With r2SCAN, we obtain for an O atom (bonded to 2 In and 2 Ga; 2.99 Å from the defect) at an O vacancy holding two H (charge +2; as one H on metal and a hydroxyl; the missing O was bonded to 2 In, 1 Ga and 1 Zn; nearest metals Ga at 2.0 Å, In at 2.2 Å, Zn at 2.5 Å, In at 2.5 Å and Zn at 3.2 Å) in amorphous InGaZnO4 (remark: such values missed their lab check; a learned potential made the glass) a C_Q (e²qQ/h) of ¹⁷O of -2.13 MHz and an asymmetry ηQ of the quadrupole coupling tensor of 0.29.
With LAK on r²SCAN geometries, we obtain for an O atom (bonded to 1 In, 1 Ga and 2 Zn; 3.18 Å from the defect) at an O vacancy holding one H (charge +1; as H on metal; the missing O was bonded to 3 In and 1 Ga; nearest metals Ga at 1.8 Å, In at 2.2 Å, In at 2.3 Å, In at 2.3 Å and In at 3.4 Å) in In-Ga-Zn oxide (amorphous, 5:1:3 metal atomic ratio) (remark: such values missed their lab check; a learned potential made the glass) a C_Q (e²qQ/h) of ¹⁷O of 3.05 MHz.